According to r2SCAN, triclinic Al₂CrS₄ (No. 2) has a stiffness coefficient c44 of 42.4 GPa, a stiffness coefficient c55 of 26.5 GPa, a stiffness coefficient c66 of 51.5 GPa, a stiffness coefficient c14 of -7.0 GPa, a stiffness coefficient c15 of 5.7 GPa and a stiffness coefficient c16 of -4.7 GPa.
According to r2SCAN, tetragonal Y₂MgCu₄Ga₃ (No. 115) has a stiffness coefficient c11 of 118 GPa, a stiffness coefficient c12 of 78.7 GPa, a stiffness coefficient c13 of 80.3 GPa, a stiffness coefficient c33 of 113 GPa, a stiffness coefficient c44 of 36.0 GPa and a stiffness coefficient c66 of 41.3 GPa.
According to r2SCAN, tetragonal Pd₅Cu₄Au (No. 123) has a stiffness coefficient c11 of 191 GPa, a stiffness coefficient c12 of 159 GPa, a stiffness coefficient c13 of 163 GPa, a stiffness coefficient c33 of 192 GPa, a stiffness coefficient c44 of 96.3 GPa and a stiffness coefficient c66 of 83.5 GPa.
According to r2SCAN, rhombohedral In₄GaSn₂ (No. 166) has a stiffness coefficient c11 of 54.6 GPa, a stiffness coefficient c12 of 38.9 GPa, a stiffness coefficient c13 of 35.9 GPa, a stiffness coefficient c33 of 61.9 GPa, a stiffness coefficient c44 of 16.6 GPa and a stiffness coefficient c14 of -7.6 GPa.
At the r²SCAN+rVV10 level, monoclinic Ba₆RhN (No. 12) shows a stiffness coefficient c44 of 5.8 GPa, a stiffness coefficient c55 of 12.4 GPa, a stiffness coefficient c66 of 6.2 GPa, a stiffness coefficient c15 of -0.4 GPa, a stiffness coefficient c25 of -0.8 GPa and a stiffness coefficient c35 of 2.3 GPa.
According to r²SCAN+U, Co3(P2O7)2 (P21/c) has a stiffness coefficient c11 of 120 GPa, a stiffness coefficient c12 of 34.4 GPa, a stiffness coefficient c13 of 41.1 GPa, a stiffness coefficient c22 of 107 GPa, a stiffness coefficient c23 of 34.9 GPa and a stiffness coefficient c33 of 175 GPa.
According to r²SCAN+rVV10, monoclinic MnTiS₄ (No. 10) has a stiffness coefficient c11 of 132 GPa, a stiffness coefficient c12 of 24.4 GPa, a stiffness coefficient c13 of 11.0 GPa, a stiffness coefficient c22 of 148 GPa, a stiffness coefficient c23 of 10.7 GPa and a stiffness coefficient c33 of 37.7 GPa.
According to r2SCAN, orthorhombic Sc₅Zr₅Bi₆ (No. 38) has a stiffness coefficient c11 of 175 GPa, a stiffness coefficient c12 of 40.3 GPa, a stiffness coefficient c13 of 35.5 GPa, a stiffness coefficient c22 of 143 GPa, a stiffness coefficient c23 of 77.4 GPa and a stiffness coefficient c33 of 139 GPa.
According to r2SCAN, monoclinic Sr₂Ru₂BP₂ (No. 12) has a stiffness coefficient c46 of -1.1 GPa.
According to r²SCAN+U, YCrGeO5 (Pbam) has a stiffness coefficient c11 of 251 GPa, a stiffness coefficient c12 of 118 GPa, a stiffness coefficient c13 of 134 GPa, a stiffness coefficient c22 of 384 GPa, a stiffness coefficient c23 of 111 GPa and a stiffness coefficient c33 of 330 GPa.
At the r²SCAN+rVV10 level, monoclinic La₆P₅Se (No. 12) shows a stiffness coefficient c44 of 62.7 GPa, a stiffness coefficient c55 of 62.5 GPa, a stiffness coefficient c66 of 48.3 GPa, a stiffness coefficient c15 of -20.0 GPa, a stiffness coefficient c25 of 20.2 GPa and a stiffness coefficient c35 of 0.1 GPa.
At the r2SCAN level, monoclinic WCrSi₄ (No. 12) shows a stiffness coefficient c11 of 534 GPa, a stiffness coefficient c12 of 97.5 GPa, a stiffness coefficient c13 of 81.9 GPa, a stiffness coefficient c22 of 418 GPa, a stiffness coefficient c23 of 121 GPa and a stiffness coefficient c33 of 446 GPa.
At the r2SCAN level, orthorhombic TiAuGaAl (No. 47) shows a stiffness coefficient c11 of 207 GPa, a stiffness coefficient c12 of 103 GPa, a stiffness coefficient c13 of 90.3 GPa, a stiffness coefficient c22 of 213 GPa, a stiffness coefficient c23 of 105 GPa and a stiffness coefficient c33 of 198 GPa.
At the r2SCAN level, trigonal ZnAl₂ (No. 164) shows a stiffness coefficient c11 of 131 GPa, a stiffness coefficient c12 of 70.8 GPa, a stiffness coefficient c13 of 70.0 GPa, a stiffness coefficient c33 of 135 GPa, a stiffness coefficient c44 of 29.2 GPa and a stiffness coefficient c14 of 0.8 GPa.
At the r2SCAN level, Tl2Al2Sb2O7 (P-3m1) shows a stiffness coefficient c11 of 142 GPa, a stiffness coefficient c12 of 62.1 GPa, a stiffness coefficient c13 of 22.1 GPa, a stiffness coefficient c33 of 48.5 GPa, a stiffness coefficient c44 of 9.8 GPa and a stiffness coefficient c14 of -1.9 GPa.
At the r2SCAN level, monoclinic Y₂PdAu (No. 11) shows a stiffness coefficient c44 of 37.4 GPa, a stiffness coefficient c55 of 23.4 GPa, a stiffness coefficient c66 of 35.4 GPa, a stiffness coefficient c15 of 5.3 GPa, a stiffness coefficient c25 of 4.4 GPa and a stiffness coefficient c35 of 1.0 GPa.